First-principles data

r²SCAN run on ZrVTi₂Si₄ [Pmm2] finished: density of states N(E) averaged over approximately EF ± 0.2 eV = 0.496 states/eV per atom
GGA-PBE run on Be₃In [P6̄m2] finished: density of states N(E) averaged over approximately EF ± 0.2 eV = 0.316 states/eV per atom, average electron speed at the Fermi level = 8.028 10⁵ m/s
AM05 run on ThAl [Cmcm] finished: density of states N(E) averaged over approximately EF ± 0.2 eV = 1.015 states/eV per atom, average electron speed at the Fermi level = 3.512 10⁵ m/s
GGA-PBE run on NbWC [P3m1], -0.5% [112̄0] uniaxial strain finished: density of states N(E) averaged over approximately EF ± 0.2 eV = 0.360 states/eV per atom, average electron speed at the Fermi level = 6.331 10⁵ m/s
LDA run on ordered Hf₀.₄Zr₀.₆N [R3̄m], +1% [010] uniaxial strain finished: density of states N(E) averaged over approximately EF ± 0.2 eV = 0.325 states/eV per atom
GGA-PBEsol run on CuAl [P-6m2] finished: density of states N(E) averaged over approximately EF ± 0.2 eV = 0.239 states/eV per atom, average electron speed at the Fermi level = 8.261 10⁵ m/s, direction-averaged ωp = 6.298 eV, basal-plane Drude plasma energy ħω_p = 6.287 eV, c-axis Drude plasma frequency = 6.319 eV, orientation-averaged ρλ product = 12.60 10⁻¹⁶ Ω m²
GGA-PBEsol run on NbS₂, 2D sheet, +3% in-plane uniaxial strain perpendicular to the shortest lattice vector, other dimensions fixed finished: density of states N(E) averaged over approximately EF ± 0.2 eV = 0.873 states/eV per atom, E_strain = 9.234 meV per atom, 2D uniaxial stress σ (positive in tension) = 3.078 N/m
GGA-PBE run on Fe₂PI [R3m], keeping the Mn₂PI lattice (remark: doubtful) finished: density of states N(E) averaged over approximately EF ± 0.2 eV = 0.501 states/eV per atom, average electron speed at the Fermi level = 2.456 10⁵ m/s, spin polarization near the Fermi level = -8.05 %, largest local magnetic moment (spin contribution) = 2.713 μB